Calculated properties

* amorphous HfO2 with 6.7×10¹⁴ OH/cm², reaction O-H* + HfCp(NMe2)3 → O-Hf(C5H5)(NMe2)2* + HNMe2 (HfCp(NMe2)3 = (cyclopentadienyl)tris(dimethylamido)hafnium) at a full inhibitor layer of iodoethane (bound by EtI → C2H5* + I*; 1.7 per nm²), less one molecule per cell,, A = 1.19 nm², P = 10 Pa: transition-state theory on ωB97M-V//r²SCAN+rVV10 (remark: not checked against measurements; one patch of a glass that a learned potential made; with estimated vibrations) Arrhenius activation energy of the reaction from the adsorbed state at 250 °C 0.57 eV, log k (base 10, k in s⁻¹) for the surface reaction from the adsorbed state at 250 °C 6.3, log10 kr (reverse reaction, kr in s⁻¹) at 250 °C 12.0, log10 of the reaction probability at 250 °C -0.1